Relaxed structures from a DFT study of Bi on Ge's site at the Lomer edge dislocation in Ge (Fd-3m)

They can include metastable forms and reference structures, such as a clean host or a free molecule. Learned potentials proposed many of the starting structures, and made any amorphous part.

The defect in the dipole's cell (BiGe559, charge +1), relaxed in r2SCAN:
560
Lattice="19.962 -20.1924 -2.0262 19.9653 20.1924 1.9898 0 0 16.0607" pbc="T T T"
Ge 20.052 -18.038 -0.017
Ge 18.176 -16.55 -0.016
Ge 22.155 -16.591 -0.021
Ge 20.491 -12.271 -0.018
Ge 24.501 -12.273 -0.024
Ge 16.589 -12.21 -0.012
Ge 12.678 -12.049 0.015
Ge 26.569 -10.85 -0.025
Ge 10.644 -10.751 -0.006
Ge 18.562 -10.792 -0.016
Ge 22.5 -10.822 -0.022
Ge 14.683 -10.739 -0.003
Ge 8.646 -6.767 -0.007
Ge 12.642 -6.765 -0.011
Ge 16.519 -6.604 -0.014
Ge 20.392 -6.492 -0.02
Ge 24.423 -6.457 -0.024
Ge 28.556 -6.314 -0.027
Ge 32.662 -6.314 -0.029
Ge 10.643 -5.47 -0.01
Ge 6.781 -5.261 -0.008
Ge 14.507 -5.261 -0.012
Ge 18.355 -5.054 -0.018
Ge 22.333 -5.036 -0.021
Ge 26.396 -4.964 -0.024
Ge 34.82 -4.965 -0.031
Ge 30.608 -4.785 -0.027
Ge 9.399 -1.309 -0.01
Ge 11.89 -1.31 -0.011
Ge 5.638 -0.821 -0.005
Ge 15.649 -0.82 -0.016
Ge 1.609 -0.747 -0.003
Ge 19.681 -0.747 -0.018
Ge 23.718 -0.7 -0.02
Ge 37.501 -0.699 -0.035
Ge 27.812 -0.587 -0.013
Ge 33.407 -0.586 -0.02
Ge 19.686 -19.445 1.99
Ge 22.335 -15.158 1.987
Ge 18.358 -15.133 1.991
Ge 20.396 -13.699 1.988
Ge 24.425 -13.739 1.984
Ge 16.521 -13.581 1.995
Ge 10.644 -9.415 2.001
Ge 14.67 -9.405 2.003
Ge 18.56 -9.397 1.992
Ge 22.499 -9.371 1.986
Ge 26.569 -9.347 1.982
Ge 30.608 -9.339 1.979
Ge 8.628 -8.095 2.001
Ge 12.659 -8.094 1.997
Ge 16.595 -7.967 1.997
Ge 20.489 -7.919 1.989
Ge 24.5 -7.923 1.984
Ge 28.582 -7.832 1.981
Ge 10.644 -4.169 1.997
Ge 6.87 -3.9 1.999
Ge 14.42 -3.9 1.995
Ge 18.171 -3.637 1.989
Ge 22.15 -3.603 1.987
Ge 26.26 -3.508 1.987
Ge 34.958 -3.508 1.98
Ge 30.609 -3.252 1.982
Ge 8.871 -2.595 1.997
Ge 12.417 -2.597 1.997
Ge 5.192 -2.217 2.003
Ge 16.096 -2.215 1.992
Ge 20.047 -2.153 1.989
Ge 24.066 -2.116 1.988
Ge 37.151 -2.116 1.973
Ge 28.233 -1.992 1.995
Ge 32.984 -1.992 1.987
Ge 8.275 1.971 2.001
Ge 13.014 1.971 1.994
Ge 4.108 2.111 2.005
Ge 17.182 2.112 1.99
Ge 21.201 2.154 1.988
Ge 25.147 2.214 1.987
Ge 36.072 2.216 1.977
Ge 28.825 2.595 1.987
Ge 32.394 2.593 1.987
Ge 10.643 3.239 1.998
Ge 6.304 3.495 2.001
Ge 14.984 3.495 1.994
Ge 19.097 3.601 1.99
Ge 23.076 3.641 1.988
Ge 26.824 3.901 1.991
Ge 34.393 3.901 1.987
Ge 30.61 4.152 2.046
Ge 8.62 7.825 1.999
Ge 12.671 7.825 1.997
Ge 16.753 7.919 1.993
Ge 20.763 7.921 1.989
Ge 24.664 7.982 1.985
Ge 28.577 8.142 2.008
Ge 10.645 9.332 1.998
Ge 14.683 9.342 1.995
Ge 18.752 9.369 1.992
Ge 22.691 9.401 1.985
Ge 26.571 9.451 1.994
Ge 24.735 13.588 1.983
Ge 16.832 13.735 1.993
Ge 20.862 13.7 1.989
Ge 22.898 15.137 1.986
Ge 18.92 15.156 1.99
Ge 20.05 -18.037 3.997
Ge 18.174 -16.551 3.997
Ge 22.154 -16.592 3.994
Ge 20.489 -12.272 3.996
Ge 24.5 -12.273 3.991
Ge 16.588 -12.208 4.001
Ge 12.662 -12.074 4.003
Ge 26.569 -10.851 3.989
Ge 10.644 -10.757 4.005
Ge 14.668 -10.756 4.001
Ge 18.562 -10.791 3.999
Ge 22.499 -10.823 3.993
Ge 8.646 -6.764 4.007
Ge 12.642 -6.763 4.003
Ge 16.524 -6.596 4.001
Ge 20.392 -6.492 3.996
Ge 24.423 -6.459 3.993
Ge 28.556 -6.314 3.989
Ge 32.662 -6.314 3.986
Ge 10.643 -5.468 4.005
Ge 6.78 -5.259 4.007
Ge 14.508 -5.259 4.003
Ge 18.359 -5.049 3.998
Ge 22.333 -5.037 3.995
Ge 26.395 -4.967 3.993
Ge 34.821 -4.967 3.987
Ge 30.608 -4.785 3.99
Ge 9.399 -1.309 4.005
Ge 11.89 -1.309 4.005
Ge 5.637 -0.821 4.011
Ge 15.651 -0.82 3.999
Ge 1.607 -0.747 4.013
Ge 19.683 -0.747 3.997
Ge 23.721 -0.699 3.995
Ge 37.498 -0.697 3.98
Ge 27.823 -0.564 3.993
Ge 33.396 -0.564 3.985
Ge 7.865 0.556 4.009
Ge 13.423 0.557 4.002
Ge 3.762 0.694 4.013
Ge 17.526 0.696 3.998
Ge 21.566 0.747 3.995
Ge 25.596 0.817 3.995
Ge 35.622 0.819 3.983
Ge 29.362 1.299 3.99
Ge 31.856 1.299 3.99
Ge 10.645 4.774 4.005
Ge 6.436 4.957 4.009
Ge 14.854 4.956 4.002
Ge 18.918 5.035 3.998
Ge 22.896 5.058 3.995
Ge 26.744 5.269 3.994
Ge 34.474 5.269 3.99
Ge 30.61 5.492 4.016
Ge 8.593 6.306 4.007
Ge 12.695 6.306 4.004
Ge 16.826 6.452 4
Ge 20.857 6.493 3.996
Ge 24.731 6.611 3.992
Ge 28.605 6.779 3.994
Ge 32.614 6.781 3.99
Ge 14.685 10.845 4.003
Ge 18.755 10.821 3.999
Ge 22.694 10.796 3.993
Ge 26.583 10.785 4
Ge 24.658 12.225 3.995
Ge 16.753 12.269 4.001
Ge 20.763 12.273 3.995
Ge 12.671 12.36 4.005
Ge 19.105 16.589 3.998
Ge 23.084 16.555 3.994
Ge 21.206 18.039 3.994
Ge 19.686 -19.445 6.005
Ge 22.335 -15.158 6.002
Ge 18.357 -15.133 6.004
Ge 20.395 -13.699 6.003
Ge 24.425 -13.739 5.999
Ge 16.521 -13.581 6.007
Ge 10.644 -9.415 6.009
Ge 14.671 -9.405 5.999
Ge 18.56 -9.397 6.007
Ge 22.497 -9.372 6
Ge 26.569 -9.348 5.997
Ge 30.608 -9.34 5.994
Ge 8.628 -8.095 6.013
Ge 12.658 -8.094 6.009
Ge 16.596 -7.966 6.005
Ge 20.489 -7.92 6.004
Ge 24.498 -7.926 5.999
Ge 28.581 -7.833 5.996
Ge 10.644 -4.169 6.013
Ge 6.87 -3.9 6.015
Ge 14.42 -3.9 6.011
Ge 18.171 -3.637 6.006
Ge 22.151 -3.603 6.002
Ge 26.264 -3.502 5.998
Ge 34.954 -3.502 5.992
Ge 30.609 -3.246 5.995
Ge 8.871 -2.595 6.013
Ge 12.417 -2.597 6.013
Ge 5.191 -2.216 6.018
Ge 16.097 -2.215 6.008
Ge 20.048 -2.153 6.006
Ge 24.066 -2.116 6.002
Ge 37.15 -2.116 5.987
Ge 28.236 -1.98 5.998
Ge 32.981 -1.98 5.991
Ge 8.275 1.971 6.016
Ge 13.014 1.971 6.009
Ge 4.107 2.112 6.02
Ge 17.183 2.112 6.006
Ge 21.203 2.155 6.002
Ge 25.151 2.217 6
Ge 36.067 2.218 5.989
Ge 28.834 2.598 5.994
Ge 32.384 2.596 5.994
Ge 10.643 3.239 6.013
Ge 6.304 3.496 6.016
Ge 14.984 3.495 6.01
Ge 19.098 3.601 6.005
Ge 23.078 3.641 6.002
Ge 26.83 3.9 5.997
Ge 34.387 3.901 5.992
Ge 30.61 4.168 5.994
Ge 8.62 7.825 6.014
Ge 12.671 7.824 6.011
Ge 16.753 7.919 6.008
Ge 20.765 7.92 6.003
Ge 24.664 7.984 5.998
Ge 28.593 8.117 5.997
Ge 10.645 9.332 6.013
Ge 14.683 9.341 6.01
Ge 18.753 9.368 6.006
Ge 22.691 9.402 6
Ge 26.585 9.434 5.998
Ge 24.73 13.596 5.998
Ge 16.832 13.733 6.01
Ge 20.861 13.7 6.004
Ge 22.894 15.142 6.002
Ge 18.92 15.156 6.005
Ge 20.052 -18.037 8.012
Ge 22.155 -16.591 8.009
Ge 18.176 -16.55 8.011
Ge 20.49 -12.272 8.011
Ge 24.5 -12.273 8.006
Ge 16.588 -12.21 8.014
Ge 12.678 -12.048 7.991
Ge 26.569 -10.851 8.005
Ge 10.644 -10.752 8.016
Ge 18.562 -10.792 8.014
Ge 22.499 -10.822 8.008
Ge 14.683 -10.738 8.005
Ge 8.646 -6.767 8.021
Ge 12.642 -6.765 8.017
Ge 16.519 -6.604 8.017
Ge 20.391 -6.493 8.011
Ge 24.422 -6.459 8.005
Ge 28.556 -6.314 8.003
Ge 32.662 -6.314 8
Ge 10.643 -5.47 8.02
Ge 6.781 -5.261 8.022
Ge 14.507 -5.261 8.018
Ge 18.355 -5.054 8.014
Ge 22.333 -5.037 8.01
Ge 26.395 -4.967 8.002
Ge 34.821 -4.967 7.996
Ge 30.608 -4.785 8
Ge 9.399 -1.309 8.021
Ge 11.89 -1.309 8.02
Ge 5.637 -0.821 8.026
Ge 15.65 -0.82 8.015
Ge 1.607 -0.747 8.028
Ge 19.683 -0.747 8.013
Ge 23.72 -0.699 8.009
Ge 37.498 -0.697 7.994
Ge 27.823 -0.564 8.004
Ge 33.396 -0.563 7.997
Ge 7.865 0.556 8.024
Ge 13.423 0.557 8.017
Ge 3.762 0.695 8.028
Ge 17.526 0.696 8.013
Ge 21.566 0.747 8.01
Ge 25.596 0.817 8.006
Ge 35.622 0.819 7.994
Ge 29.361 1.299 7.998
Ge 31.856 1.299 7.998
Ge 10.645 4.775 8.021
Ge 6.436 4.957 8.024
Ge 14.854 4.957 8.017
Ge 18.918 5.035 8.012
Ge 22.896 5.059 8.008
Ge 26.744 5.269 7.999
Ge 34.474 5.269 7.995
Ge 30.61 5.492 7.972
Ge 8.593 6.306 8.022
Ge 12.695 6.306 8.019
Ge 16.826 6.452 8.016
Ge 20.857 6.493 8.011
Ge 24.731 6.611 8.004
Ge 28.605 6.779 7.999
Ge 32.614 6.781 7.995
Ge 14.686 10.844 8.018
Ge 18.757 10.819 8.014
Ge 22.694 10.796 8.007
Ge 26.583 10.785 7.996
Ge 24.658 12.225 8.002
Ge 16.755 12.266 8.016
Ge 20.763 12.273 8.011
Ge 12.671 12.359 8.019
Ge 19.104 16.59 8.013
Ge 23.083 16.555 8.011
Ge 21.206 18.039 8.011
Ge 30.61 4.153 9.943
Ge 19.689 -19.445 10.019
Ge 22.336 -15.158 10.017
Ge 18.36 -15.132 10.018
Ge 20.397 -13.697 10.017
Ge 24.425 -13.739 10.014
Ge 16.521 -13.582 10.024
Ge 10.644 -9.416 10.023
Ge 14.664 -9.416 10.023
Ge 18.558 -9.398 10.022
Ge 22.497 -9.371 10.016
Ge 26.568 -9.347 10.012
Ge 30.608 -9.339 10.009
Ge 8.628 -8.097 10.028
Ge 12.658 -8.095 10.025
Ge 16.59 -7.974 10.024
Ge 20.487 -7.92 10.019
Ge 24.499 -7.923 10.014
Ge 28.581 -7.832 10.01
Ge 10.644 -4.17 10.028
Ge 6.87 -3.901 10.029
Ge 14.419 -3.901 10.026
Ge 18.17 -3.638 10.02
Ge 22.15 -3.603 10.017
Ge 26.26 -3.507 10.009
Ge 34.958 -3.508 10.003
Ge 30.609 -3.252 10.007
Ge 8.872 -2.596 10.028
Ge 12.416 -2.598 10.027
Ge 5.192 -2.217 10.033
Ge 16.096 -2.216 10.022
Ge 20.046 -2.154 10.02
Ge 24.065 -2.116 10.016
Ge 37.151 -2.115 10.001
Ge 28.233 -1.992 10.002
Ge 32.983 -1.992 9.995
Ge 8.275 1.971 10.031
Ge 13.014 1.971 10.025
Ge 4.107 2.112 10.035
Ge 17.182 2.112 10.02
Ge 21.201 2.155 10.017
Ge 25.147 2.214 10.013
Ge 36.072 2.216 10.002
Ge 28.825 2.596 10.001
Ge 32.394 2.593 10.001
Ge 10.643 3.239 10.028
Ge 6.304 3.496 10.031
Ge 14.984 3.495 10.025
Ge 19.097 3.602 10.02
Ge 23.076 3.641 10.016
Ge 26.823 3.901 10.002
Ge 34.393 3.901 9.998
Ge 8.62 7.825 10.029
Ge 12.671 7.825 10.027
Ge 16.753 7.919 10.023
Ge 20.764 7.921 10.018
Ge 24.664 7.982 10.012
Ge 28.577 8.142 9.985
Ge 10.645 9.332 10.028
Ge 14.683 9.341 10.025
Ge 18.753 9.369 10.022
Ge 22.691 9.401 10.015
Ge 26.57 9.451 10.002
Ge 24.735 13.588 10.014
Ge 16.833 13.733 10.022
Ge 20.862 13.7 10.019
Ge 22.898 15.137 10.017
Ge 18.92 15.156 10.02
Ge 30.609 5.639 11.797
Ge 20.061 -18.039 12.027
Ge 22.16 -16.591 12.024
Ge 18.192 -16.546 12.028
Ge 20.489 -12.272 12.027
Ge 24.5 -12.273 12.022
Ge 16.586 -12.211 12.031
Ge 12.654 -12.069 12.033
Ge 26.568 -10.85 12.02
Ge 14.667 -10.757 12.032
Ge 18.56 -10.793 12.03
Ge 22.498 -10.822 12.023
Ge 10.644 -10.746 12.035
Ge 8.646 -6.768 12.037
Ge 12.642 -6.767 12.033
Ge 16.519 -6.604 12.031
Ge 20.391 -6.493 12.026
Ge 24.423 -6.457 12.022
Ge 28.555 -6.314 12.018
Ge 32.662 -6.314 12.015
Ge 10.643 -5.471 12.035
Ge 6.781 -5.261 12.037
Ge 14.507 -5.261 12.033
Ge 18.355 -5.054 12.028
Ge 22.332 -5.037 12.025
Ge 26.396 -4.964 12.02
Ge 34.82 -4.964 12.013
Ge 30.608 -4.785 12.016
Ge 9.399 -1.31 12.036
Ge 11.89 -1.31 12.035
Ge 5.638 -0.821 12.041
Ge 15.65 -0.82 12.03
Ge 1.609 -0.748 12.043
Ge 19.681 -0.748 12.028
Ge 23.718 -0.7 12.024
Ge 37.5 -0.698 12.009
Ge 27.812 -0.586 12.01
Ge 33.407 -0.586 12.003
Ge 7.866 0.556 12.039
Ge 13.422 0.557 12.032
Ge 3.763 0.695 12.043
Ge 17.525 0.696 12.028
Ge 21.563 0.748 12.024
Ge 25.592 0.819 12.021
Ge 35.627 0.82 12.01
Ge 29.359 1.271 11.986
Ge 31.858 1.269 11.986
Ge 10.645 4.775 12.036
Ge 6.436 4.957 12.039
Ge 14.854 4.957 12.032
Ge 18.916 5.035 12.027
Ge 22.893 5.059 12.022
Ge 26.742 5.258 12.01
Ge 34.475 5.258 12.006
Ge 8.593 6.307 12.037
Ge 12.695 6.306 12.034
Ge 16.825 6.453 12.031
Ge 20.855 6.495 12.026
Ge 24.73 6.61 12.021
Ge 28.559 6.822 11.997
Ge 32.658 6.824 11.992
Ge 14.686 10.845 12.033
Ge 18.756 10.82 12.029
Ge 22.695 10.795 12.023
Ge 26.589 10.775 12.02
Ge 24.663 12.219 12.022
Ge 16.754 12.269 12.031
Ge 20.765 12.273 12.026
Ge 12.671 12.36 12.034
Ge 19.105 16.589 12.028
Ge 23.085 16.553 12.025
Ge 21.207 18.038 12.025
Ge 19.688 -19.444 14.035
Ge 22.336 -15.158 14.033
Ge 18.36 -15.132 14.038
Ge 20.397 -13.697 14.034
Ge 24.426 -13.739 14.029
Ge 16.521 -13.582 14.039
Ge 10.644 -9.416 14.047
Ge 14.664 -9.416 14.04
Ge 18.559 -9.398 14.037
Ge 22.498 -9.371 14.031
Ge 26.569 -9.347 14.028
Ge 30.608 -9.339 14.025
Ge 8.629 -8.097 14.045
Ge 12.658 -8.096 14.042
Ge 16.59 -7.974 14.038
Ge 20.488 -7.92 14.034
Ge 24.499 -7.923 14.029
Ge 28.582 -7.832 14.026
Ge 10.644 -4.17 14.043
Ge 6.87 -3.901 14.045
Ge 14.419 -3.901 14.041
Ge 18.169 -3.638 14.035
Ge 22.15 -3.603 14.032
Ge 26.263 -3.503 14.028
Ge 34.956 -3.503 14.022
Ge 30.61 -3.251 14.025
Ge 8.872 -2.596 14.043
Ge 12.417 -2.598 14.042
Ge 5.192 -2.217 14.048
Ge 16.096 -2.216 14.037
Ge 20.046 -2.154 14.035
Ge 24.065 -2.115 14.032
Ge 37.151 -2.115 14.017
Ge 28.238 -1.984 14.029
Ge 32.98 -1.984 14.022
Ge 8.277 1.971 14.046
Ge 13.012 1.971 14.04
Ge 17.178 2.112 14.036
Ge 21.192 2.153 14.032
Ge 25.124 2.214 14.031
Ge 36.095 2.215 14.02
Ge 28.706 2.443 14.025
Ge 32.513 2.44 14.025
Ge 10.643 3.24 14.043
Ge 6.306 3.496 14.047
Ge 14.982 3.496 14.04
Ge 19.091 3.602 14.036
Ge 23.059 3.646 14.033
Ge 26.801 3.904 14.027
Ge 34.416 3.904 14.023
Bi 30.611 4.238 14.024
Ge 8.62 7.825 14.045
Ge 12.671 7.825 14.042
Ge 16.753 7.919 14.039
Ge 20.765 7.92 14.034
Ge 24.666 7.981 14.029
Ge 28.6 8.122 14.027
Ge 10.645 9.332 14.043
Ge 14.683 9.342 14.041
Ge 18.754 9.369 14.037
Ge 22.693 9.401 14.03
Ge 26.585 9.434 14.028
Ge 24.735 13.589 14.029
Ge 16.832 13.735 14.039
Ge 20.862 13.7 14.034
Ge 22.898 15.137 14.032
Ge 18.921 15.156 14.035
Ge 4.112 2.112 14.05
Ge 13.422 0.557 16.047
Ge 17.525 0.696 16.043
Ge 21.563 0.748 16.04
Ge 25.592 0.818 16.04
Ge 35.627 0.82 16.029
Ge 14.853 4.957 16.047
Ge 18.917 5.035 16.043
Ge 22.893 5.059 16.042
Ge 26.742 5.259 16.045
Ge 34.475 5.259 16.04
Ge 12.695 6.307 16.05
Ge 16.825 6.453 16.046
Ge 20.855 6.495 16.043
Ge 24.73 6.61 16.036
Ge 14.685 10.845 16.048
Ge 18.756 10.821 16.045
Ge 22.695 10.795 16.038
Ge 26.59 10.775 16.037
Ge 24.664 12.218 16.036
Ge 16.754 12.269 16.046
Ge 20.764 12.273 16.041
Ge 12.671 12.361 16.05
Ge 19.105 16.59 16.044
Ge 23.085 16.553 16.04
Ge 21.207 18.038 16.04
Ge 7.866 0.556 16.054
Ge 3.763 0.695 16.058
Ge 29.359 1.27 16.063
Ge 31.858 1.269 16.062
Ge 10.645 4.775 16.051
Ge 6.436 4.957 16.055
Ge 8.594 6.307 16.052
Ge 28.56 6.822 16.057
Ge 32.658 6.824 16.054
Ge 30.61 5.638 16.252
